Computed values

Crystal	Case	Functional	Remark	Total cross section for ionization by electron impact at 15 eV [Å²]	Total cross section for ionization by electron impact at 20 eV [Å²]	Total cross section for ionization by electron impact at 30 eV [Å²]	Total cross section for ionization by electron impact at 50 eV [Å²]	Total cross section for ionization by electron impact at 70 eV [Å²]	Total cross section for ionization by electron impact at 100 eV [Å²]
gaseous YF3	name: yttrium trifluoride	binary-encounter-Bethe (BEB) theory on Hartree-Fock orbitals with an ωB97M-V threshold	not checked against measurements; Hartree-Fock's electronic state may differ from DFT's	0.107	1.06	2.96	5.07	6.06	6.56
gaseous SbF3	name: antimony trifluoride	binary-encounter-Bethe (BEB) theory on Hartree-Fock orbitals with an ωB97M-V threshold	not checked against measurements	0.198	0.858	2.77	4.79	5.62	5.96
gaseous SiF3Cl	name: chlorotrifluorosilane	binary-encounter-Bethe (BEB) theory on Hartree-Fock orbitals with an ωB97M-V threshold	not checked against measurements	0.260	1.18	3.58	6.13	7.10	7.43
gaseous RuO4	name: ruthenium tetroxide	binary-encounter-Bethe (BEB) theory on Hartree-Fock orbitals with an ωB97M-V threshold	not checked against measurements; its ionization threshold is unsure; Hartree-Fock's electronic state may differ from DFT's	0.368	1.65	4.27	7.04	8.11	8.55
gaseous GaHF2	name: difluorohydridogallium	binary-encounter-Bethe (BEB) theory on Hartree-Fock orbitals with an ωB97M-V threshold	not checked against measurements	0.0972	0.732	2.20	3.80	4.50	4.83
gaseous AsOF2	name: difluorooxoarsenic	binary-encounter-Bethe (BEB) theory on Hartree-Fock orbitals with an ωB97M-V threshold	not checked against measurements; its ionization threshold is unsure	0.222	0.822	2.61	4.54	5.34	5.67
gaseous PtF4	name: platinum tetrafluoride	binary-encounter-Bethe (BEB) theory on Hartree-Fock orbitals with an ωB97M-V threshold	not checked against measurements; Hartree-Fock's electronic state may differ from DFT's	0.0367	0.516	2.77	5.51	6.76	7.44
gaseous CH2F2	name: difluoromethane	binary-encounter-Bethe (BEB) theory on Hartree-Fock orbitals with an ωB97M-V threshold	not checked against measurements; its ionization threshold is unsure	0.0893	0.475	1.75	3.27	3.93	4.23
gaseous CHF2CF2CH2F	name: 1,1,2,2,3-pentafluoropropane	binary-encounter-Bethe (BEB) theory on Hartree-Fock orbitals with an ωB97M-V threshold	not checked against measurements; its ionization threshold is unsure	0.138	0.844	3.70	7.33	8.96	9.77
gaseous FNO2	name: nitryl fluoride	binary-encounter-Bethe (BEB) theory on Hartree-Fock orbitals with an ωB97M-V threshold	not checked against measurements	0.0587	0.516	1.81	3.47	4.23	4.62
gaseous SeO2Cl2	name: dichlorodioxoselenium	binary-encounter-Bethe (BEB) theory on Hartree-Fock orbitals with an ωB97M-V threshold	not checked against measurements	0.711	2.92	6.53	9.91	10.9	10.9
gaseous WF5Cl	name: chloropentafluorotungsten	binary-encounter-Bethe (BEB) theory on Hartree-Fock orbitals with an ωB97M-V threshold	not checked against measurements; Hartree-Fock's electronic state may differ from DFT's	0.318	1.33	4.49	8.07	9.57	10.3
gaseous SnF(OH)3	name: fluorotrihydroxotin	binary-encounter-Bethe (BEB) theory on Hartree-Fock orbitals with an ωB97M-V threshold	not checked against measurements	0.232	1.62	4.48	7.35	8.43	8.78
gaseous AlF3(C2H4)	name: (ethylene)trifluoroaluminium	binary-encounter-Bethe (BEB) theory on Hartree-Fock orbitals with an ωB97M-V threshold	not checked against measurements	0.206	1.36	4.40	7.58	8.77	9.17
gaseous SnCl3(OH)	name: trichloro(hydroxo)tin	binary-encounter-Bethe (BEB) theory on Hartree-Fock orbitals with an ωB97M-V threshold	not checked against measurements	0.962	4.13	8.60	12.4	13.2	12.9
gaseous GeH3F	name: fluorogermane	binary-encounter-Bethe (BEB) theory on Hartree-Fock orbitals with an ωB97M-V threshold	not checked against measurements	0.508	1.58	3.35	4.78	5.12	5.05